Calculated properties

Cu3Au-type MnPt3, P = 12 GPa
functional: GGA-PBEsol
density of states within about 0.2 eV of the Fermi energy: 0.798 states/eV per atom
average Fermi velocity: 4.126 10⁵ m/s
spin polarization near the Fermi level: 33.74 %
max. atomic spin moment ms: 3.606 μB
Drude ħω_p (rms average over x, y and z): 6.360 eV
direction-averaged ρλ: 7.338 10⁻¹⁶ Ω m²
observed: MnPt3 (Cu3Au type, Pm-3m) at ambient pressure: ordered moment = 3.6 μB (for Mn, 77 K, atomically ordered)

CrIP [P-6m2], cell parameters taken from MoPI
functional: GGA-PBE
density of states within about 0.2 eV of the Fermi energy: 0.713 states/eV per atom
spin polarization near the Fermi level: 58.73 %
max. atomic spin moment ms: 3.382 μB

ordered Si0.5Sn0.5 [Pm-3m]
functional: GGA-PBE
remark: doubtful
density of states within about 0.2 eV of the Fermi energy: 0.524 states/eV per atom

CrMoN4W2 [P-3m1], uniaxial [11-20] strain of +1.5%
functional: GGA-PBEsol
remark: doubtful
density of states within about 0.2 eV of the Fermi energy: 0.463 states/eV per atom
strain energy: 3.597 meV/atom
longitudinal stress in uniaxial tension (+) or compression (−): 8.335 GPa

FeNbSe4 [P-6m2], +1.2% biaxial strain in the (0001) plane
functional: rev-vdW-DF2
density of states within about 0.2 eV of the Fermi energy: 0.737 states/eV per atom
spin polarization near the Fermi level: -17.93 %
max. atomic spin moment ms: 1.665 μB
strain energy: 2.858 meV/atom
average in-plane stress (tensile positive): 1.951 GPa

NbSi2Ti [Cmmm]
functional: LAK
density of states within about 0.2 eV of the Fermi energy: 0.438 states/eV per atom

AgIn6Ni3 [P3m1], ε_biax = -2.4% in the (11-20) plane
functional: LAK
density of states within about 0.2 eV of the Fermi energy: 0.239 states/eV per atom

tantalum nitride [P6_3mc]
functional: r²SCAN
density of states within about 0.2 eV of the Fermi energy: 0.184 states/eV per atom
average Fermi velocity: 2.756 10⁵ m/s
Voigt–Reuss–Hill shear modulus: 78.90 GPa
VRH-averaged elastic modulus E: 215.2 GPa
elastic modulus C11: 345.6 GPa
elastic modulus C12: 173.0 GPa
observed: TaN (ε, P-62m): Young's modulus = 575.65 GPa (293 K)

CGe3Si3Sn [Pmm2], -3.6% biaxial (001) strain at constant perpendicular cell length
functional: GFN1-xTB (tight binding)
density of states within about 0.2 eV of the Fermi energy: 0.141 states/eV per atom
strain energy: 36.56 meV/atom
average in-plane stress (tensile positive): -8.733 GPa

rock salt tin monophosphide [Fm-3m]
functional: GGA-PBEsol
density of states within about 0.2 eV of the Fermi energy: 0.325 states/eV per atom
average Fermi velocity: 13.88 10⁵ m/s

Nb2FePt3 [R-3m]
functional: LDA
remark: not the ground state
density of states within about 0.2 eV of the Fermi energy: 1.348 states/eV per atom
spin polarization near the Fermi level: -17.60 %
max. atomic spin moment ms: 2.048 μB

CoFeNi2 [R-3m]
functional: r²SCAN
density of states within about 0.2 eV of the Fermi energy: 0.902 states/eV per atom
average Fermi velocity: 3.536 10⁵ m/s
spin polarization near the Fermi level: -71.10 %
max. atomic spin moment ms: 2.781 μB

BaTi2HfO6 [R32], at 9 GPa
functional: r²SCAN
density of states within about 0.2 eV of the Fermi energy: 0.304 states/eV per atom
spin polarization near the Fermi level: 71.88 %
max. atomic spin moment ms: 0.763 μB

tin telluride [Fm-3m], cell parameters taken from GeTe
functional: GGA-PBE
remark: doubtful
density of states within about 0.2 eV of the Fermi energy: 0.060 states/eV per atom

CrN3Ta2 [Immm]
functional: WC
density of states within about 0.2 eV of the Fermi energy: 0.552 states/eV per atom
spin polarization near the Fermi level: 40.55 %
max. atomic spin moment ms: 2.272 μB

Sb2SeTe2 [R-3m], cell parameters taken from Ga2SeTe2
functional: LDA
remark: doubtful
density of states within about 0.2 eV of the Fermi energy: 0.063 states/eV per atom

CoFePt [I4mm]
functional: GGA-PBE
density of states within about 0.2 eV of the Fermi energy: 0.900 states/eV per atom
average Fermi velocity: 3.329 10⁵ m/s
spin polarization near the Fermi level: -58.21 %
max. atomic spin moment ms: 2.836 μB
Drude ħω_p (rms average over x, y and z): 5.797 eV
ħω_p,ab: 6.139 eV

CoGeIr5Si2 [Pm]
functional: r²SCAN
density of states within about 0.2 eV of the Fermi energy: 0.531 states/eV per atom
spin polarization near the Fermi level: 8.11 %
max. atomic spin moment ms: 1.441 μB

AsGe2V, two-dimensional structure, +1% in-plane biaxial strain
functional: GGA-PBEsol
density of states within about 0.2 eV of the Fermi energy: 0.425 states/eV per atom
strain energy: 0.945 meV/atom
avg. in-plane σ2D (tension > 0): 0.581 N/m

PtS4W [P2/m], P = 0.5 GPa
functional: r²SCAN+rVV10
density of states within about 0.2 eV of the Fermi energy: 0.427 states/eV per atom

WMoC2O2 [Cm], +1% uniaxial strain along [010]
functional: PBE+D3(BJ)
density of states within about 0.2 eV of the Fermi energy: 0.308 states/eV per atom
strain energy: 1.288 meV/atom
longitudinal stress in uniaxial tension (+) or compression (−): 4.179 GPa

BiSbTl2 [P4/mmm], uniaxial [001] strain of +1%
functional: r²SCAN
density of states within about 0.2 eV of the Fermi energy: 0.483 states/eV per atom
average Fermi velocity: 6.738 10⁵ m/s

Cu3IrTi4 [P4/mmm]
functional: GGA-PBE
density of states within about 0.2 eV of the Fermi energy: 1.178 states/eV per atom

BiO3Ru [R3c], -3.6% biaxial (0001) strain at constant perpendicular cell length
functional: vdW-DF-cx
density of states within about 0.2 eV of the Fermi energy: 0.603 states/eV per atom